First-principles data

- Sc2AlN3 (R3): PBE formation energy -1.5 eV per atom
- ScGe2SbS5 (P3m1): LDA formation energy -0.8 eV per atom
- Mo2SSe2Te (P3m1): PBE (remark: doubtful: it includes the strain energy of another functional's geometry) formation energy -0.6 eV per atom
- Na3LiAl4O8 (C2): PBEsol formation energy -2.7 eV per atom
- BaCaRu2O6 (I-42m): r2SCAN formation energy -2.0 eV per atom
- Sb2BP2As (Cm): PBE+D3(BJ) formation energy 0.2 eV per atom
- ordered CdSe0.5Te0.5 (P3m1): PBE+D3(BJ) formation energy -0.5 eV per atom
- cesium trichlorotitanate(III) (CsTiCl3) (P6_3/mmc): PBE formation energy -1.7 eV per atom; vs measured: formation enthalpy = -245.7 kcal/mol